DFT results

formula; symmetry; case; functional; remark; result
KPbP; P63mc; C-for-P substitution, 25% C doping; SCAN; -; "net μ_spin per cell 0.998 μ_B; maximum site-projected spin moment 0.259 μ_B"
Ta2Rh3(100); Fdd2; slab thickness = 9.4 Å; PBEsol; -; work function φ 4.82 eV
Ta2AgAl3(10-10); P63/mmc; slab thickness = 9.0 Å; r²SCAN; -; surface energy γ 2.17 J m⁻²
Hf5Si4; P-31m; -; HSE06; -; density of states N(E) averaged over approximately EF ± 0.4 eV 0.344 states/eV per atom
Sc4Sb3Se; Cmmm; neutral Sc interstitial, 32-atom supercell, referenced to the pure elements; HSE06; doubtful: it includes the strain energy of another functional's geometry; defect formation enthalpy ΔHf 2.96 eV
stibioclaudetite (SbAsO3); P21/c; -; r²SCAN+rVV10; -; "calculated maximum bandgap in the neighbourhood of the Fermi energy 3.804 eV; calculated energy of the lowest unoccupied state relative to the highest occupied state 3.804 eV"
AgCuZn2(11-20); R-3m; slab thickness = 5.5 Å; r²SCAN; doubtful; density of states N(E) averaged over approximately EF ± 0.2 eV 0.307 states/eV per atom
Ag4Cu; R-3m; (10-11) surface, 9.8 Å film; HSE06; -; work function φ 4.13 eV
Li2NbF6; P-31m; (10-10) surface, 17.1 Å film; PBEsol; -; surface energy γ 0.28 J m⁻²
CaPd2Au10; P-1; neutral Au vacancy (14-fold site), 26-atom supercell, referenced to the pure elements; SevenNet-0 (machine-learned potential); -; defect formation enthalpy ΔHf 0.46 eV
AgCuNiSn; R-3m; -; PBEsol; -; formation enthalpy -0.02 eV/atom
ordered Cs2Te1.5Se1.5; P1; -; r²SCAN; -; effective mass of electrons 0.48 m_0
PtPd; P-6m2; neutral Pt vacancy, periodic cell with 36 atoms; r²SCAN; -; density of states N(E) averaged over approximately EF ± 0.4 eV 1.628 states/eV per atom
LiLa2ReO6(010); P21/c; slab thickness = 8.5 Å; HSE06; -; surface energy γ 1.09 J m⁻²
La2SnPbO2; P4mm; -; HISS; -; mean atomic volume 23.7 Å3/atom
LiLaC2N4; P21/m; Na-for-Li substitution, 1/4 substitution; LDA; doubtful: it includes the strain energy of another functional's geometry; ΔE_sub 0.81 eV